Calculated properties

Calculations on an O atom (in C6H18N3O3Zr; bonded to 2 O; accepting an H bond from O) of the adsorbed product of the step O-Zr(NMe2)3* + O3 → O-Zr(NMe2)2(NMeCH2-OOOH)* (earlier: Zr(NMe2)4 binds at O-H and loses NMe2 as HNMe2) on α-cristobalite SiO2(101) slab with single (Q3) silanols at a coverage of 4.9 nm⁻² (adsorbed at an areal density of 0.61/nm²) with r²SCAN+rVV10 (remark: the product may have lower forms) yield a minimum O–O bond length of 1.40 angstrom, a longest O–O bond of 1.47 angstrom, a H···A hydrogen-bond length (accepted from O) of 1.93 angstrom and a height above the topmost non-hydrogen atom of the adsorbate-free surface of 2.0 angstrom.